DFT results

Rh2Si [Pnma] (Co2Si-type structure, axes b < a < c, in tension along [100], other stresses relaxed) was studied in r²SCAN, where its length of the most stretched Rh–Rh bond at 0% tensile strain equals 2.847 Å, its length of the most stretched Rh–Rh bond at 1% tensile strain equals 2.880 Å, its length of the most stretched Rh–Rh bond at 2.5% tensile strain equals 2.929 Å, its length of the most stretched Rh–Rh bond at 5% tensile strain equals 3.015 Å, its length of the most stretched Rh–Rh bond at 7.5% tensile strain equals 3.103 Å and its length of the most stretched Rh–Rh bond at 10% tensile strain equals 3.190 Å.
the transition state in the aqueous cleavage of the Zr-O bond of ZrF3-OSi(OH)3 (a cluster model of a silicate of Zr) by water (3 further explicit waters, in pure water, hydrolysis; at this point: Zr-O breaks) was studied in B3LYP-D4/C-PCM, where its distance between the central Zr and the leaving O equals 2.827 Å and its unsigned wavenumber of the imaginary mode equals 84 cm^-1.
NiAl (CsCl prototype) with Al replaced by W at the Σ5 [001](210) STGB (1.36 solute atoms/nm²) was studied in RPBE (remark: not checked against measurements), where its segregation energy relative to the equivalent site in bulk NiAl (negative if bound), most stable site equals -0.75 eV.
the surface reaction cod* → cyclo[CH<sub>2</sub>CH<sub>2</sub>CHCHCH<sub>2</sub>CHCHCH]* + H* on the (100) facet of Rh (cod: 1,5-cyclooctadiene) was studied in harmonic transition-state theory on RPBE//rev-vdW-DF2, where its log₁₀ of the forward rate constant k<sub>f</sub> (s⁻¹) at 200 °C equals 11.1, its log₁₀ of the forward rate constant k<sub>f</sub> (s⁻¹) at 300 °C equals 11.4, its log₁₀ of the forward rate constant k<sub>f</sub> (s⁻¹) at 400 °C equals 11.6, its log10 of the backward rate constant in site⁻¹ s⁻¹ at 300 °C and unit coverages equals 6.9 and its log10 of the reaction probability per incident gas molecule at 300 °C equals -3.8.
The ligand transfer F* + AlCl(CH3)2 → Cl* + AlF(CH3)2, which hands Cl to the added Zr atom (originally bonded to 6 F) on β-ZrF<sub>4</sub>(100) with one added ZrF<sub>4</sub> unit (1.54 nm² surface cell) was studied in r²SCAN+rVV10 (remark: the saddle may be that of another motion), where its interatomic Cl-Zr distance in the activated complex (bond made by the reaction) equals 2.40 Å, its interatomic Al-F distance in the activated complex (bond made by the reaction) equals 1.82 Å, its Al-Cl separation at the saddle point (bond broken in the reaction) equals 3.30 Å and its lower bound on the imaginary frequency of the first-order saddle point equals 28 cm^-1.
The Ru interstitial in GaAlSb<sub>2</sub> [#115] (chemically ordered alloy, elemental reservoirs (Δμ<sub>i</sub> = 0 for all species)) was studied in HSE (remark: a lower state may be missing; a hybrid suits this metal reservoir poorly; not checked against measurements), where its defect formation energy at mid-gap equals 1.68 eV, its lowest-formation-energy charge state at midgap equals 0.00 e, its E<sub>form</sub> at the VBM (q = +1) equals 1.55 eV and its E<sub>form</sub> at the VBM (q = 0) equals 1.68 eV.
Within r²SCAN, Ru at the coincidence interface of Mo(110) with N-terminated WC-type TaN(0001) (most stable site, one solute atom per 1.05 nm², matched at 15:14 surface cells, rotated by 0.4°, TaN strained by 1.4% and -0.7%) (remark: an idealized interface, with no sites tried inside the TaN) is found to have a nearest Mo neighbor distance of the Ru solute of 2.67 Å, a nearest N neighbor distance of the Ru solute of 3.67 Å, a Bader charge of the ruthenium solute of -0.84 e, a magnetic moment of the Ru solute (Hirshfeld) of 0.00 μB and a Ru solute Voronoi volume of 15.8 Å³.
the gas-phase dissociation Mo(CO)5(NMe3)⁺ → Mo(CO)5⁺ + NMe3 was studied in ωB97M-V//ωB97X-D3(BJ) (remark: not checked against measurements; far from the other functionals), where its ΔE of dissociation at 0 K equals 2.12 eV.